Relaxed structures from a DFT study of the etch step (*Ge)3GeF + NH3(g) → (*Ge)3Ge(NH2) + HF(g) (NH3 replacing F) on Ge(111), with one F on each top Ge atom

They can include metastable forms and reference structures, such as a clean host or a free molecule. Learned potentials proposed many of the starting structures, and made any amorphous part.

A slab (F9Ge54H12N), relaxed in r2SCAN+rVV10 with the first 27 atoms held:
76
Lattice="11.9997 0 0 -5.9999 10.3921 0 0 0 25" pbc="T T F"
H 0 0 6
H 4 0 6
H 8 0 6
H -2 3.464 6
H 2 3.464 6
H 6 3.464 6
H -4 6.928 6
H 0 6.928 6
H 4 6.928 6
Ge 0 0 7.541
Ge 4 0 7.541
Ge 8 0 7.541
Ge -2 3.464 7.541
Ge 2 3.464 7.541
Ge 6 3.464 7.541
Ge -4 6.928 7.541
Ge 0 6.928 7.541
Ge 4 6.928 7.541
Ge 0 2.309 8.358
Ge 4 2.309 8.358
Ge 8 2.309 8.358
Ge -2 5.773 8.358
Ge 2 5.773 8.358
Ge 6 5.773 8.358
Ge -4 9.237 8.358
Ge 0 9.237 8.358
Ge 4 9.237 8.358
Ge -0.003 2.296 10.798
Ge 4.003 2.311 10.79
Ge 8.008 2.297 10.798
Ge -1.997 5.777 10.792
Ge 1.993 5.774 10.779
Ge 6.012 5.776 10.779
Ge -3.998 9.239 10.807
Ge 0.002 9.239 10.806
Ge 4.002 9.232 10.799
Ge 2.008 1.162 11.628
Ge 6.001 1.161 11.627
Ge -0.001 4.609 11.598
Ge 4.004 4.635 11.557
Ge 8.009 4.61 11.596
Ge -1.996 8.08 11.64
Ge 2.006 8.072 11.622
Ge 6 8.073 11.624
Ge 10.004 1.14 11.65
Ge -0.003 4.587 14.043
Ge 8.009 4.59 14.04
Ge 4.005 4.786 13.969
Ge 10.003 1.101 14.117
Ge 2.001 1.171 14.084
Ge 6.012 1.168 14.082
Ge -1.992 8.082 14.106
Ge 1.998 8.05 14.072
Ge 6.017 8.056 14.076
Ge 2.077 3.521 14.713
Ge 5.936 3.518 14.71
Ge 4.007 0.016 14.815
Ge 10.003 3.427 14.8
Ge 0.008 6.891 14.791
Ge 8.008 6.894 14.79
Ge -5.968 10.365 14.848
Ge 1.98 10.357 14.847
Ge 4.011 7.092 15.08
F 3.999 8.526 16.246
F -1.994 3.493 16.54
F 2.18 3.744 16.47
F 5.847 3.737 16.469
F 0.128 6.839 16.536
F 7.89 6.837 16.535
F 4.01 0.026 16.557
F 7.849 0.05 16.577
F 0.166 0.053 16.578
N 4.029 6.057 16.871
H 3.216 5.441 16.967
H 4.852 5.454 16.964
H 4.025 6.755 17.611

A slab (F9Ge54H12N), relaxed in r2SCAN+rVV10 with the first 27 atoms held:
76
Lattice="11.9997 0 0 -5.9999 10.3921 0 0 0 25" pbc="T T F"
H 0 0 6
H 4 0 6
H 8 0 6
H -2 3.464 6
H 2 3.464 6
H 6 3.464 6
H -4 6.928 6
H 0 6.928 6
H 4 6.928 6
Ge 0 0 7.541
Ge 4 0 7.541
Ge 8 0 7.541
Ge -2 3.464 7.541
Ge 2 3.464 7.541
Ge 6 3.464 7.541
Ge -4 6.928 7.541
Ge 0 6.928 7.541
Ge 4 6.928 7.541
Ge 0 2.309 8.358
Ge 4 2.309 8.358
Ge 8 2.309 8.358
Ge -2 5.773 8.358
Ge 2 5.773 8.358
Ge 6 5.773 8.358
Ge -4 9.237 8.358
Ge 0 9.237 8.358
Ge 4 9.237 8.358
Ge 0.004 2.306 10.794
Ge 4.001 2.326 10.807
Ge 8.008 2.301 10.792
Ge -1.989 5.769 10.793
Ge 1.997 5.787 10.789
Ge 6.002 5.772 10.796
Ge -4.014 9.228 10.807
Ge -0.001 9.237 10.782
Ge 3.986 9.233 10.789
Ge 6.003 1.15 11.6
Ge 10.011 1.146 11.619
Ge 2.006 1.151 11.616
Ge 0.013 4.612 11.618
Ge 3.996 4.648 11.638
Ge 8.009 4.613 11.599
Ge -1.995 8.081 11.602
Ge 1.991 8.087 11.617
Ge 5.973 8.071 11.636
Ge 6.057 1.084 14.042
Ge 8.023 4.604 14.046
Ge 2.187 7.974 14.045
Ge -1.911 8.067 14.046
Ge 2.025 1.141 14.068
Ge 10.005 1.134 14.072
Ge 0.02 4.622 14.071
Ge 4.023 4.626 14.1
Ge 6.008 8.06 14.098
Ge 6.026 3.398 14.732
Ge -3.931 6.936 14.733
Ge -1.976 3.449 14.799
Ge 2.022 3.452 14.801
Ge 0.115 6.942 14.785
Ge 2.043 10.284 14.786
Ge -5.978 10.379 14.802
Ge -1.968 10.374 14.792
Ge 4.164 6.84 15.178
F 6.019 3.43 16.504
F 2.067 3.485 16.546
F 9.992 3.469 16.539
F -3.969 6.923 16.505
F 0.027 6.927 16.522
F 6.018 10.327 16.547
F -1.972 10.379 16.532
F 2.004 10.376 16.522
F 3.186 7.448 16.551
N 5.305 6.164 16.884
H 5.416 5.151 16.963
H 6.24 6.569 16.964
H 4.743 6.492 17.665

A slab (F9Ge54H12N), relaxed in r2SCAN+rVV10 with the first 27 atoms held:
76
Lattice="11.9997 0 0 -5.9999 10.3921 0 0 0 25" pbc="T T F"
H 0 0 6
H 4 0 6
H 8 0 6
H -2 3.464 6
H 2 3.464 6
H 6 3.464 6
H -4 6.928 6
H 0 6.928 6
H 4 6.928 6
Ge 0 0 7.541
Ge 4 0 7.541
Ge 8 0 7.541
Ge -2 3.464 7.541
Ge 2 3.464 7.541
Ge 6 3.464 7.541
Ge -4 6.928 7.541
Ge 0 6.928 7.541
Ge 4 6.928 7.541
Ge 0 2.309 8.358
Ge 4 2.309 8.358
Ge 8 2.309 8.358
Ge -2 5.773 8.358
Ge 2 5.773 8.358
Ge 6 5.773 8.358
Ge -4 9.237 8.358
Ge 0 9.237 8.358
Ge 4 9.237 8.358
Ge 0.004 2.307 10.794
Ge 4.001 2.325 10.806
Ge 8.008 2.298 10.79
Ge -1.986 5.771 10.79
Ge 1.999 5.785 10.788
Ge 6.002 5.772 10.793
Ge -4.012 9.228 10.806
Ge -0.004 9.239 10.783
Ge 3.988 9.232 10.788
Ge 10.011 1.145 11.619
Ge 2.006 1.151 11.618
Ge 6.002 1.152 11.606
Ge 0.014 4.613 11.618
Ge 3.999 4.646 11.637
Ge 8.012 4.612 11.585
Ge -1.997 8.081 11.608
Ge 1.99 8.088 11.609
Ge 5.976 8.07 11.635
Ge 8.025 4.604 14.023
Ge 2.168 7.985 14.035
Ge 2.023 1.142 14.07
Ge 6.053 1.094 14.051
Ge 10.005 1.135 14.07
Ge 0.019 4.623 14.07
Ge 4.027 4.624 14.098
Ge -1.923 8.066 14.053
Ge 6.01 8.058 14.096
Ge 6.034 3.411 14.741
Ge -3.939 6.924 14.745
Ge -1.979 3.452 14.792
Ge 2.024 3.456 14.799
Ge 0.106 6.943 14.785
Ge 2.039 10.291 14.785
Ge -5.98 10.376 14.799
Ge -1.971 10.374 14.794
Ge 4.139 6.851 15.138
F 2.076 3.499 16.545
F 6.081 3.484 16.502
F 9.981 3.475 16.532
F 0.03 6.929 16.522
F 8.015 6.854 16.505
F 3.186 7.421 16.541
F 6.011 10.307 16.545
F -1.979 10.38 16.535
F 2.009 10.368 16.522
H 6.131 5.645 16.784
N 5.276 6.187 16.873
H 4.623 5.642 17.43
H 5.496 7.027 17.403

A slab (F9Ge54H12N), relaxed in r2SCAN+rVV10 with the first 27 atoms held:
76
Lattice="11.9997 0 0 -5.9999 10.3921 0 0 0 25" pbc="T T F"
H 0 0 6
H 4 0 6
H 8 0 6
H -2 3.464 6
H 2 3.464 6
H 6 3.464 6
H -4 6.928 6
H 0 6.928 6
H 4 6.928 6
Ge 0 0 7.541
Ge 4 0 7.541
Ge 8 0 7.541
Ge -2 3.464 7.541
Ge 2 3.464 7.541
Ge 6 3.464 7.541
Ge -4 6.928 7.541
Ge 0 6.928 7.541
Ge 4 6.928 7.541
Ge 0 2.309 8.358
Ge 4 2.309 8.358
Ge 8 2.309 8.358
Ge -2 5.773 8.358
Ge 2 5.773 8.358
Ge 6 5.773 8.358
Ge -4 9.237 8.358
Ge 0 9.237 8.358
Ge 4 9.237 8.358
Ge 0 2.306 10.79
Ge 8.003 2.307 10.79
Ge 4 2.408 10.805
Ge 2.091 5.72 10.805
Ge 5.915 5.723 10.805
Ge -1.997 5.773 10.79
Ge -3.993 9.232 10.788
Ge 0.001 9.234 10.79
Ge 4.002 9.238 10.79
Ge 2.028 1.163 11.557
Ge 5.979 1.165 11.56
Ge 10.003 1.152 11.613
Ge 0.028 4.629 11.561
Ge 7.98 4.631 11.56
Ge -1.994 8.079 11.627
Ge 2.004 8.052 11.561
Ge 6.006 8.053 11.558
Ge 4.005 4.615 11.956
Ge 2.009 1.141 13.994
Ge 6.003 1.139 13.998
Ge -0.003 4.622 13.999
Ge 8.014 4.622 13.998
Ge 1.995 8.081 13.999
Ge 6.015 8.079 13.995
Ge 10.007 1.149 14.068
Ge -1.995 8.079 14.096
Ge 4.006 0.018 14.788
Ge -1.993 3.47 14.778
Ge 0.025 6.913 14.79
Ge 7.987 6.912 14.789
Ge -5.98 10.38 14.777
Ge 1.997 10.381 14.778
Ge 1.901 3.398 14.866
Ge 6.114 3.397 14.869
Ge 4.007 4.613 14.904
Ge 4.006 7.043 14.868
F 4.008 0.134 16.529
F -1.99 3.532 16.516
F 0.128 6.853 16.531
F 7.889 6.853 16.53
F -5.923 10.348 16.515
F 1.945 10.348 16.516
F 1.57 3.194 16.593
F 6.447 3.204 16.597
F 4.015 7.432 16.595
N 4.004 4.611 17.089
H 3.173 4.128 17.429
H 4.837 4.133 17.429
H 4.002 5.571 17.433

A slab (F8Ge54H11N), relaxed in r2SCAN+rVV10 with the first 27 atoms held:
74
Lattice="11.9997 0 0 -5.9999 10.3921 0 0 0 25" pbc="T T F"
H 0 0 6
H 4 0 6
H 8 0 6
H -2 3.464 6
H 2 3.464 6
H 6 3.464 6
H -4 6.928 6
H 0 6.928 6
H 4 6.928 6
Ge 0 0 7.541
Ge 4 0 7.541
Ge 8 0 7.541
Ge -2 3.464 7.541
Ge 2 3.464 7.541
Ge 6 3.464 7.541
Ge -4 6.928 7.541
Ge 0 6.928 7.541
Ge 4 6.928 7.541
Ge 0 2.309 8.358
Ge 4 2.309 8.358
Ge 8 2.309 8.358
Ge -2 5.773 8.358
Ge 2 5.773 8.358
Ge 6 5.773 8.358
Ge -4 9.237 8.358
Ge 0 9.237 8.358
Ge 4 9.237 8.358
Ge 0.005 2.307 10.791
Ge 4.002 2.311 10.799
Ge 8 2.31 10.792
Ge -1.999 5.771 10.792
Ge 2.003 5.775 10.787
Ge 6.008 5.772 10.788
Ge -3.998 9.238 10.796
Ge 0.009 9.235 10.791
Ge 4.003 9.234 10.788
Ge 2.003 1.156 11.626
Ge 6.006 1.151 11.612
Ge 10.004 1.152 11.6
Ge 0.006 4.617 11.602
Ge 4.006 4.625 11.603
Ge 8.005 4.617 11.619
Ge -1.991 8.082 11.61
Ge 2.01 8.079 11.607
Ge 6.002 8.076 11.606
Ge 10.003 1.15 14.042
Ge 0.005 4.618 14.045
Ge 4.013 4.644 14.043
Ge 2.06 8.049 14.045
Ge 5.984 8.056 14.046
Ge 6.013 1.148 14.059
Ge 2.007 1.152 14.081
Ge 8.004 4.616 14.068
Ge -1.987 8.074 14.056
Ge -1.989 3.457 14.787
Ge 2.019 3.479 14.776
Ge 5.997 3.459 14.792
Ge -3.996 6.932 14.793
Ge 0.035 6.932 14.77
Ge -1.986 10.382 14.796
Ge 2.014 10.361 14.771
Ge 5.997 10.367 14.773
Ge 4.039 6.903 14.923
F -1.97 3.442 16.524
F 5.984 3.444 16.53
F 2.053 3.572 16.518
F 0.091 6.914 16.512
F -3.98 6.953 16.531
F 2.055 10.321 16.512
F 5.935 10.296 16.515
F -1.979 10.376 16.534
N 4.255 6.778 16.727
H 3.56 6.216 17.205
H 4.367 7.665 17.207

A slab (F8Ge54H11N), relaxed in r2SCAN+rVV10 with the first 27 atoms held:
74
Lattice="11.9997 0 0 -5.9999 10.3921 0 0 0 25" pbc="T T F"
H 0 0 6
H 4 0 6
H 8 0 6
H -2 3.464 6
H 2 3.464 6
H 6 3.464 6
H -4 6.928 6
H 0 6.928 6
H 4 6.928 6
Ge 0 0 7.541
Ge 4 0 7.541
Ge 8 0 7.541
Ge -2 3.464 7.541
Ge 2 3.464 7.541
Ge 6 3.464 7.541
Ge -4 6.928 7.541
Ge 0 6.928 7.541
Ge 4 6.928 7.541
Ge 0 2.309 8.358
Ge 4 2.309 8.358
Ge 8 2.309 8.358
Ge -2 5.773 8.358
Ge 2 5.773 8.358
Ge 6 5.773 8.358
Ge -4 9.237 8.358
Ge 0 9.237 8.358
Ge 4 9.237 8.358
Ge 0.004 2.31 10.795
Ge 4.004 2.308 10.799
Ge 8.001 2.307 10.794
Ge -1.995 5.772 10.794
Ge 2 5.77 10.789
Ge 6.003 5.774 10.789
Ge -4 9.234 10.794
Ge 0.003 9.237 10.798
Ge 4.005 9.235 10.789
Ge 2.004 1.15 11.617
Ge 6.006 1.153 11.632
Ge 10.004 1.152 11.606
Ge 0.005 4.617 11.625
Ge 4.003 4.621 11.604
Ge 8.004 4.617 11.606
Ge -1.997 8.081 11.616
Ge 2.008 8.077 11.603
Ge 6.001 8.078 11.613
Ge 3.997 4.643 14.043
Ge 2.026 8.058 14.041
Ge 2 1.151 14.068
Ge 6.01 1.153 14.093
Ge 10.01 1.151 14.053
Ge 0.008 4.618 14.079
Ge 8.005 4.622 14.053
Ge -1.998 8.075 14.066
Ge 5.955 8.053 14.056
Ge -1.998 3.459 14.8
Ge 2.019 3.462 14.805
Ge 5.993 3.482 14.787
Ge 0.014 6.935 14.805
Ge 7.983 6.935 14.786
Ge -1.998 10.384 14.809
Ge 2.021 10.365 14.787
Ge 6.003 10.364 14.786
Ge 3.971 6.903 14.922
F 2.047 3.44 16.543
F 9.985 3.445 16.538
F 5.96 3.581 16.529
F 7.939 6.914 16.528
F 0.014 6.966 16.542
F 2.093 10.279 16.529
F 5.964 10.33 16.528
F -2.002 10.376 16.547
N 3.736 6.765 16.722
H 4.428 6.207 17.211
H 3.601 7.644 17.209

A slab (F8Ge54H11N), relaxed in r2SCAN+rVV10 with the first 27 atoms held:
74
Lattice="11.9997 0 0 -5.9999 10.3921 0 0 0 25" pbc="T T F"
H 0 0 6
H 4 0 6
H 8 0 6
H -2 3.464 6
H 2 3.464 6
H 6 3.464 6
H -4 6.928 6
H 0 6.928 6
H 4 6.928 6
Ge 0 0 7.541
Ge 4 0 7.541
Ge 8 0 7.541
Ge -2 3.464 7.541
Ge 2 3.464 7.541
Ge 6 3.464 7.541
Ge -4 6.928 7.541
Ge 0 6.928 7.541
Ge 4 6.928 7.541
Ge 0 2.309 8.358
Ge 4 2.309 8.358
Ge 8 2.309 8.358
Ge -2 5.773 8.358
Ge 2 5.773 8.358
Ge 6 5.773 8.358
Ge -4 9.237 8.358
Ge 0 9.237 8.358
Ge 4 9.237 8.358
Ge 0.001 2.305 10.794
Ge 4.002 2.311 10.794
Ge 8.003 2.305 10.794
Ge -1.998 5.774 10.794
Ge 2.004 5.77 10.788
Ge 6 5.771 10.788
Ge -3.997 9.235 10.798
Ge 0.001 9.234 10.798
Ge 4.001 9.24 10.789
Ge 2.005 1.154 11.616
Ge 6.002 1.153 11.617
Ge 10.003 1.152 11.624
Ge 0.004 4.616 11.606
Ge 4.004 4.62 11.611
Ge 8.003 4.616 11.606
Ge -1.996 8.078 11.632
Ge 2.008 8.078 11.604
Ge 5.998 8.079 11.603
Ge 2.034 8.071 14.043
Ge 5.977 8.074 14.042
Ge 10.004 1.148 14.078
Ge 2.003 1.157 14.066
Ge 6.007 1.156 14.067
Ge 0.007 4.612 14.052
Ge 7.999 4.613 14.052
Ge 4.004 4.672 14.054
Ge -1.994 8.075 14.092
Ge 4.006 0.002 14.808
Ge -1.996 3.465 14.798
Ge 2.026 3.476 14.785
Ge 5.985 3.476 14.786
Ge 0.033 6.923 14.787
Ge 7.98 6.925 14.786
Ge -5.989 10.378 14.805
Ge 2.001 10.376 14.805
Ge 4.009 6.964 14.921
F 4.009 0.009 16.546
F -1.992 3.485 16.536
F 2.038 3.528 16.527
F 5.981 3.525 16.527
F 0.138 6.902 16.529
F 7.877 6.905 16.528
F -5.957 10.364 16.542
F 1.977 10.364 16.542
N 4.013 7.23 16.722
H 3.195 6.888 17.213
H 4.852 6.925 17.203

A slab (F8Ge54H11N), relaxed in r2SCAN+rVV10 with the first 27 atoms held:
74
Lattice="11.9997 0 0 -5.9999 10.3921 0 0 0 25" pbc="T T F"
H 0 0 6
H 4 0 6
H 8 0 6
H -2 3.464 6
H 2 3.464 6
H 6 3.464 6
H -4 6.928 6
H 0 6.928 6
H 4 6.928 6
Ge 0 0 7.541
Ge 4 0 7.541
Ge 8 0 7.541
Ge -2 3.464 7.541
Ge 2 3.464 7.541
Ge 6 3.464 7.541
Ge -4 6.928 7.541
Ge 0 6.928 7.541
Ge 4 6.928 7.541
Ge 0 2.309 8.358
Ge 4 2.309 8.358
Ge 8 2.309 8.358
Ge -2 5.773 8.358
Ge 2 5.773 8.358
Ge 6 5.773 8.358
Ge -4 9.237 8.358
Ge 0 9.237 8.358
Ge 4 9.237 8.358
Ge 0.003 2.307 10.795
Ge 4.002 2.306 10.796
Ge 8.002 2.308 10.795
Ge -1.998 5.774 10.795
Ge 1.999 5.778 10.789
Ge 6.005 5.77 10.786
Ge -3.998 9.237 10.797
Ge 0.002 9.234 10.8
Ge 3.991 9.237 10.789
Ge 2.003 1.153 11.628
Ge 6.004 1.151 11.62
Ge 10.004 1.152 11.613
Ge 0.005 4.617 11.611
Ge 4.002 4.622 11.591
Ge 8.005 4.616 11.617
Ge -1.998 8.08 11.623
Ge 2.003 8.079 11.631
Ge 5.994 8.08 11.59
Ge 4.013 4.645 14.025
Ge 5.986 8.067 14.024
Ge 6.017 1.145 14.072
Ge 10.001 1.147 14.063
Ge 2.007 1.153 14.086
Ge 0.008 4.62 14.059
Ge 8.004 4.615 14.068
Ge 2.062 8.046 14.082
Ge -1.984 8.072 14.076
Ge -1.988 3.458 14.8
Ge 2.027 3.481 14.781
Ge 5.991 3.464 14.786
Ge 0.032 6.928 14.808
Ge 7.992 6.934 14.786
Ge -1.986 10.384 14.81
Ge 2.014 10.363 14.81
Ge 6.001 10.367 14.786
Ge 4.056 6.903 14.93
F -1.977 3.453 16.538
F 5.942 3.518 16.527
F 2.091 3.572 16.523
F 0.021 6.895 16.547
F 7.904 6.952 16.527
F 5.968 10.268 16.527
F -1.98 10.381 16.549
F 2.027 10.391 16.548
N 4.043 6.943 16.746
H 3.848 6.064 17.209
H 4.832 7.403 17.183
